Computed values

crystal  space group  system  functional  remark  result
Si22C22O33H66 supercell representing low-k OSG (SiCOH) with one terminal methyl per Si  -  reaction Si-CH3 + HBr → Si-Br + CH4 of one molecule with one Si-CH3 bond, for one 1.85 Å Si–C bond selected for low transition-state energy, attacked Si coordinated by 2 O and 2 C, leaving C by 3 H and 1 Si, at 111°, 111° and 113° to the breaking bond  PBE0-D3(BJ) on r²SCAN+rVV10 geometries  not checked against measurements; the glass is a bond-switching model  pre-reaction complex (PRC) formation energy from the free gas molecule and the empty glass host -0.34 eV
amorphous In-Zn-O with In:Zn = 1:5  -  O atom (bonded to 2 In and 3 Zn; 2.96 Å from the defect) at interstitial H (charge -1; as H on metal; nearest metals In at 1.8 Å, Zn at 2.7 Å, In at 2.8 Å, Zn at 2.9 Å and Zn at 2.9 Å)  r²SCAN  such values missed their lab check; a learned potential made the glass; usually not the lowest form at this charge; includes a lasting rearrangement of the glass  electric quadrupole coupling constant C_Q of the O-17 nucleus 1.93 MHz; quadrupole asymmetry parameter η 0.27
Ga2O3 (amorphous)  -  reaction Ga-O + H2S → Ga-SH + H-O of one molecule with one Ga-O bond, single 1.91 Å bond picked for low TS energy, attacked Ga 5-fold coordinated by O, leaving O 3-fold coordinated by Ga with its other bonds at 120° and 121° to this one  transition-state theory on r²SCAN+rVV10  not checked against measurements; a learned potential made the glass; other bonds change too; may be several orders of magnitude too high; the search is unsure in glasses with a metal; rough, as the saddle's unstable mode wasn't resolved; the attacked bond doesn't fully break; no tunnelling or back reaction  log10(k/s⁻¹) at 25 °C, with the molecule already next to the bond 1.9; log10 of the reaction rate per bond in s⁻¹ at 25 °C, in equilibrium with the gas at 1 bar -6.8
surface reaction MoI4(ads) + Zn(ads) → MoI3(ads) + ZnI(ads) on Mo(110) bearing 14.3 preadsorbed Zn per nm²  -  supercell area of 1.12 nm²  harmonic transition-state theory on RPBE//rev-vdW-DF2  the path's real top is probably higher; only an estimate, as no saddle converged; may be too fast, as any rise to the separated fragments isn't counted  log10 of the forward rate constant in site⁻¹ s⁻¹ at 200 °C and unit coverages 13.0; log10 of the forward rate constant in site⁻¹ s⁻¹ at 300 °C and unit coverages 12.9; log10 of the forward rate constant in site⁻¹ s⁻¹ at 400 °C and unit coverages 12.9
RuSi  Pm-3m  Hf migration by the vacancy mechanism, on Ru's site, paired with a vacancy of Ru  RPBE on r²SCAN geometries  the same calculation in r2SCAN missed its lab check; may not be converged with the cell's size; an upper bound  E_a for diffusion at constant c_v 2.83 eV
gaseous SiF(OH)3  -  name: fluorotrihydroxysilane  G0W0@ωB97X-D3(BJ)//ωB97X-D3(BJ)  -  ionisation energy of occupied level 1, counted from the highest, degenerate levels grouped 12.6 eV; ionisation energy of occupied level 2, counted from the highest, degenerate levels grouped 13.0 eV; ionisation energy of occupied level 3, counted from the highest, degenerate levels grouped 13.5 eV; ionisation energy of occupied level 4, counted from the highest, degenerate levels grouped 14.1 eV; ionisation energy of occupied level 5, counted from the highest, degenerate levels grouped 14.7 eV; ionisation energy of occupied level 6, counted from the highest, degenerate levels grouped 15.8 eV
Mg substituting for Ti at the coincidence interface of C54 TiSi2(001) with Si-terminated 3C-SiC(111)  -  substituting on the most compressed Ti site, one solute atom per 0.59 nm², matched at 3:7 surface cells, rotated by 10.7°, SiC strained by 1.6% and 1%, with a the shortest axis and c the longest  r²SCAN  not checked against measurements; an idealized interface, with no sites tried inside the SiC  segregation energy E_seg (zero: solute substituting in bulk TiSi2, negative: bound) -0.46 eV
SiH4* + F* → SiH3* + HF* step on Si-terminated TiSi2(111) in the C54 structure at 15.4 nm⁻² F precoverage  -  supercell area of 1.36 nm²  RPBE//rev-vdW-DF2  the surface itself rearranges; the layer rearranges into a lower form than its reference; the layer has a lower arrangement that the search missed; may include a further rebuilding of the surface; the products may have a lower form, or attract; a lower path may have been missed  reverse reaction barrier with respect to separately adsorbed products 0.02 eV
one HCl molecule on freestanding 1H-MoS2 monolayer with a one-ring vacancy cluster of three Mo and three S atomic columns  -  bond-broken, chemisorbed state  HSE06-D3(BJ) on r²SCAN+rVV10 geometries  one such state, which may not be the lowest  magnetic moment from the integrated net spin density 2 μ_B; size of the largest atomic magnetic moment antiparallel to the main moment, integrated over its PAW sphere 0.28 μ_B; largest local magnetic moment (magnitude, within the PAW sphere) 1.67 μ_B; calculated Γ-point energy gap E_g in a supercell with 72 sheet atoms 0.84 eV
Ge (germanium)  -  N–Si complex (N_Ge–Si_Ge), lowest-energy configuration for each charge state  r²SCAN  -  relaxation volume for q = -1, E_F at the VBM -23.2 Å^3; charge-state -1 relaxation volume, Fermi level pinned to the conduction band edge -30.7 Å^3; min. slope of formation energy vs. (001) biaxial tensile strain across orientational variants of the defect, q = -1, E_F = VBM 118 meV/%; max. slope of formation energy vs. (001) biaxial tensile strain across orientational variants of the defect, q = -1, E_F = VBM 144 meV/%; strain derivative of the defect formation energy for uniaxial stress along [110] (tensile strain positive), charge state -1, E_F at the VBM, minimum over defect orientations -11 meV/%; strain coefficient of the formation energy (tension positive) for uniaxial loading along [110] with free lateral relaxation, most positive over orientations, charge -1, Fermi level at E_V 135 meV/%
AlF3 (aluminium fluoride)  -  recoiling Al atom, α-AlF3, 6 F neighbours, 176-atom supercell at 0 K, PKA direction [-0.28 1 -0.72 -0.28], 24° from the closest bond direction, impact parameter 0.8 Å with the F atom 1.6 Å ahead, single trajectory at E_PKA = 74 eV  r²SCAN molecular dynamics  -  E_kin of the PKA at 3.43 fs 60.57 eV; E_kin of the PKA at 4.96 fs 45.43 eV; E_kin of the PKA at 7.29 fs 39.10 eV; E_kin of the PKA at 10.62 fs 37.27 eV; E_kin of the PKA at 16.15 fs 32.71 eV; E_kin of the PKA at 24.46 fs 23.11 eV
Ta  Im-3m  randomly placed Mo atoms on Ta sites, 12.0 per 100 lattice sites  r²SCAN on PBEsol geometries  -  rough proportion of the projected density of states (PDOS) at the Fermi energy due to tantalum 92 %; rough proportion of the projected density of states (PDOS) at the Fermi energy due to molybdenum 8 %
HO2⁻-induced Si–O scission in Si(OSiH3)2(OH)-OH (a cluster mimicking SiO2) in aqueous medium via a pathway that preserves the reagent's O–O bond  -  3 additional explicit water molecules, 1 M etchant, associative mechanism  LC-ωPBE-D3(BJ)/SMD//B3LYP-D4  this method missed its lab check; the change with temperature is unreliable  lg(k/s⁻¹) per bond from Eyring theory at 80 °C and c(etchant) = 1 mol/L 2.6
I2 on the Al-terminated (110) surface of D0₂₃ ZrAl3  -  -  detailed balance with unit sticking on r²SCAN+rVV10//rev-vdW-DF2  the same calculation in rev-vdW-DF2 missed its lab check on binding energies; some starts fell apart, so it may be short-lived  log₁₀ of the desorption rate coefficient in s⁻¹ at 200 °C -0.9; log₁₀ of the desorption rate coefficient in s⁻¹ at 300 °C 1.9; log₁₀ of the desorption rate coefficient in s⁻¹ at 400 °C 3.8
near-interfacial H_i defect in an a-HfO2/a-SiO2 stack  -  on the a-HfO2 side, 0.1 Å from interface 1, bonds: 1 O at charge +1, 1 Si at charge -1  HISS  one site in one model; includes a wider rearrangement of the stack; not converged with the cell's size; the same calculation in HSE06 missed its lab check  Fermi level above the amorphous HfO2 VBM at which charge states +1 and -1 have equal formation energy 4.14 eV
ZnF2(110)  -  ligand transfer F* + GaCl3 → Cl* + GaFCl2, which hands Cl to a top Zn atom (originally bonded to 5 F), 1.65 nm² cell  r²SCAN+rVV10  -  new chlorine–zinc bond length in the product 2.53 Å
layered hexagonal phase of GaN containing zinc at 12.5% and tin at 12.5% of the cation sites, constrained to stay flat  -  fully relaxed, single Ga36Zn6Sn6N48 SQS  r²SCAN+rVV10  -  Ga effective coordination number 3.5; mean interatomic distance from Ga to its bonded neighbors 1.940 Å; Sn effective coordination number 4.4; mean interatomic distance from Sn to its bonded neighbors 2.082 Å; Zn effective coordination number 3.4; mean interatomic distance from Zn to its bonded neighbors 2.006 Å
H_i near the a-HfO2/1L-WS2 interface  -  6.0 Å into the amorphous HfO2 from interface 1, bonded to 1 O at charge +1, bonded to 2 Hf at charge -1, Fermi level at the VBM of monolayer WS2, against H2 molecules  r²SCAN+rVV10  one site in one model; not checked against measurements  defect formation energy in charge state 0 2.10 eV; defect formation energy in charge state -1 3.10 eV
Si(100)-(2×1), with one H on each dimer atom  -  reaction Si-H* + VCl4 → Si-VCl3* + HCl (ligand exchange on a hydrogen-ended surface), 1.18 nm² cell  r²SCAN+rVV10  -  zero-point vibrational contribution to the activation energy out of the adsorbed precursor state -0.09 eV; zero-point vibrational contribution to the energy of the activated complex, relative to the separated reactants -0.08 eV; zero-point vibrational energy (ZPVE) correction to the adsorption energy of the reactant before it reacts 0.00 eV; zero-point correction to ΔE_rxn, from the separated reactants to the separated products -0.05 eV
F-saturated diamond(111) with every topmost C atom capped by one F  -  etch step (*C)3CF + HF(g) → (*C)2CF2 + *CH (HF breaking the C-C back bond), cell area 0.88 nm²  HSE06-D3(BJ)//r²SCAN+rVV10 with a CCSD(T) cluster correction  r2SCAN+rVV10 missed its lab check on barriers  E_a (from the adsorbed state) 10.62 eV; ΔE‡ measured from the separated reactants 10.56 eV; backward barrier 2.29 eV; overall energy barrier (largest rise from any state to a later one) 10.62 eV
monoclinic zirconium dioxide  P21/c  Ge–Sr complex (Ge_Zr–Sr_Zr), lowest-energy configuration for each charge state  r²SCAN  not checked against measurements  P_min (q = -2, E_F at VBM), lowest principal value of the elastic dipole tensor P_ij (P > 0 for expansion) 1.0 eV; intermediate principal component of the defect elastic dipole in charge state -2, Fermi energy at the valence-band maximum, positive for a defect that expands the host 9.1 eV; P_1 in the -2 charge state for E_F = E_v (elastic dipole principal values ordered P_1 ≥ P_2 ≥ P_3, positive for dilatation of the crystal) 23.2 eV
amorphous GeS2  -  one Ne atom  rev-vdW-DF2 on r²SCAN+rVV10 geometries  not checked against measurements; a learned potential made the glass; in some cells the top is approximate, as no saddle converged, or the barrier is only a lower bound for its path  overall permeation barrier along the optimal minimum-energy path (MEP) through the glass, referenced to the isolated gas species (5-cell median) 0.29 eV
hydroxyl-covered wurtzite-type ZnO(0001) bearing 5.6 bridge-bonded OH groups per square nanometer  -  surface Zn atom (bonded to 4 O; 1.3 Å below the adsorbate-free surface's top heavy atom; one of 2 alike) beside intact adsorbed SiH2Cl2, adsorption density 0.92 nm⁻²  r²SCAN on r²SCAN+rVV10 geometries  the slab has an unscreened polarization field; at best metastable, as a reacted form is lower; a bond of the surface opens  Bader atomic charge q(Zn) in the electronic ground state 1.30 e; net Bader charge of the core-ionized zinc atom, core-hole charge included 1.88 e; spread of the Zn 2p3/2 initial-state shifts across like atoms (highest minus lowest) 0.22 eV
aqueous oxidation of the Si-Si bond of Si(OSiH3)(SiH3)(OH)-SiH3 (a cluster model of silicon with oxygen) by peracetic acid  -  stepwise oxidative pathway, 1 M etchant, 3 added explicit waters  ωB97M-V/SMD//B3LYP-D4  this method missed its lab check; the change with temperature is unreliable  lg(k/s⁻¹) per bond from Eyring theory at 80 °C and c(etchant) = 1 mol/L -0.6